## tetragonal (P4mm) PbZr0.5Ti0.5O3(001) sandwiched between NiO2-terminated LaNiO3(001) electrodes under short-circuit conditions, 17 cation planes thick, ending in PbO, ordered alloy, cubic perovskite LaNiO3 strained to fit the film, abrupt single-domain model, at the interface that the polarization points away from
r2SCAN+rVV10 results
remark: not checked against measurements; the electrode is strained by up to 5.1%
interfacial O–Ni contact density (O in the film, Ni in the electrode): 6.3 per nm²
min. contact length (film O to electrode Ni): 1.75 Å
average O(film)–Ni(electrode) contact distance: 1.77 Å
interfacial Pb–La contact density (Pb in the film, La in the electrode): 6.3 per nm²
min. contact length (film Pb to electrode La): 3.84 Å
average Pb(film)–La(electrode) contact distance: 3.84 Å

## shorted ferroelectric capacitor with P4mm BaTiO3(001) meeting the terminal Ni plane of NiAl(001) at both interfaces, 17 cation planes thick, ending in BaO, CsCl-type NiAl strained to fit the film, abrupt single-domain model, at the interface that the polarization points away from
r2SCAN+rVV10 results
remark: not checked against measurements
interfacial O–Ni contact density (O in the film, Ni in the electrode): 6.4 per nm²
min. contact length (film O to electrode Ni): 1.94 Å
average O(film)–Ni(electrode) contact distance: 1.94 Å
interfacial Ba–Ni contact density (Ba in the film, Ni in the electrode): 31.8 per nm²
min. contact length (film Ba to electrode Ni): 2.61 Å
average Ba(film)–Ni(electrode) contact distance: 3.39 Å

## Pca2_1 ZrO2(111) ferroelectric capacitor with Ni(111) electrodes under short-circuit boundary conditions, 6 cation planes thick, fcc Ni strained to fit the film, abrupt single-domain model, polarization counted from cubic fluorite, at the interface that the polarization points toward
r2SCAN+rVV10 results
remark: not checked against measurements
interfacial O–Ni contact density (O in the film, Ni in the electrode): 10.9 per nm²
min. contact length (film O to electrode Ni): 1.97 Å
average O(film)–Ni(electrode) contact distance: 2.03 Å
interfacial Zr–Ni contact density (Zr in the film, Ni in the electrode): 32.8 per nm²
min. contact length (film Zr to electrode Ni): 2.75 Å
average Zr(film)–Ni(electrode) contact distance: 3.09 Å

## a shorted capacitor of polar (Pca21) ZrO2 (001) between NiO2-ended LaNiO3(001) electrodes, 8 cation planes thick, cubic perovskite LaNiO3 strained to fit the film, abrupt single-domain model, polarization counted from cubic fluorite, at the interface that the polarization points away from
r2SCAN+rVV10 results
remark: not checked against measurements; the electrode is strained by up to 5.7%; an electrode reconstructed
interfacial O–Ni contact density (O in the film, Ni in the electrode): 7.5 per nm²
min. contact length (film O to electrode Ni): 1.77 Å
average O(film)–Ni(electrode) contact distance: 1.77 Å
interfacial Zr–O contact density (Zr in the film, O in the electrode): 7.5 per nm²
min. contact length (film Zr to electrode O): 2.33 Å
average Zr(film)–O(electrode) contact distance: 2.33 Å